| Compound | Case | Method | Remark | Average Bader charge on the cations of cation plane 1, counting inwards from the surface (mean of the two sides) [e] | Average Bader charge on the cations of cation plane 2, counting inwards from the surface (mean of the two sides) [e] | Average Bader charge on the cations of cation plane 3, counting inwards from the surface (mean of the two sides) [e] |
|---|---|---|---|---|---|---|
| a free-standing (010) film of 6 cation layers cut from polar orthorhombic (Pca21) HfO2 | polar axis c, with 1 × (O replaced by NH) on each face per 26 Å² cell | r2SCAN+rVV10 | not checked against measurements | 2.56 | 2.65 | 2.66 |